Formula	Case	Functional	Remark	Result
MgO	vacancy–Ga defect pair (V(Mg)–Ga(Mg)), charge -1, atom: O with 5 Mg at 1.98 to 2.05 Å, 2.2 Å from the defect	r2SCAN ΔSCF	such values missed their lab check	ΔE_B(O 1s) relative to the perfect crystal -1.14 eV; O 1s initial-state CLS vs. defect-free bulk -1.22 eV; final-state contribution to the O 1s core-level shift relative to the perfect crystal 0.08 eV
amorphous InGaZnO_x (In/Ga/Zn molar ratio 3/2/1)	O atom (neighbours Ga at 1.80 Å (which has 4 O), In at 2.04 Å (5 O), In at 2.13 Å (4 O); 2.54 Å from the defect) at interstitial H (charge -1; as H on metal; nearest metals Zn at 1.8 Å, In at 1.9 Å, Ga at 2.6 Å, Ga at 3.0 Å and In at 3.0 Å)	LAK ΔSCF on r2SCAN geometries	not checked against measurements; a learned potential made the glass; usually not the lowest form at this charge; without the cell's charged background, about 0.2 eV higher per unit of positive charge	ΔBE(O 1s) relative to the O mean in the defect-free film -0.12 eV
Al2O3 on (0001) Al0.25Ga0.75N	O atom (bonded to 1 H at 0.98 Å and 2 Al at 1.77 to 1.81 Å; bonded to the added H; 4.9 Å into the amorphous Al2O3 from the interface at the Ga face (0001) of Al0.25Ga0.75N) at interstitial H (charge +1; 4.9 Å into the amorphous Al2O3 from the interface at the N face (000-1) of Al0.25Ga0.75N) in a stack	HSE06 ΔSCF	atoms' shifts narrowly missed their lab check; one small model of the interface; the glass has partly ordered	O 1s core-level shift relative to the same atom in the defect-free structure 3.16 eV
a-InGaZnO4 (cooling rate 270 K/ps)	O atom (of a hydroxyl; neighbours Zn at 1.97 Å (which has 4 O), Zn at 2.06 Å (4 O), Ga at 2.10 Å (5 O); H at 0.984 Å; 0.98 Å from the defect) at interstitial H (charge +1; as a hydroxyl; nearest metals Zn at 2.3 Å, Zn at 2.5 Å, Ga at 2.7 Å, Ga at 3.0 Å and In at 3.0 Å)	LAK ΔSCF on r2SCAN geometries	a learned potential made the glass; without the cell's charged background, about 0.2 eV higher per unit of positive charge	ΔBE(O 1s) relative to the O mean in the defect-free film 1.59 eV